First-principles data

1. Mg₂Ag₂AsP (P4mm), 1 + 1 superlattice: DFT-PBEsol bulk elastic modulus 82 GPa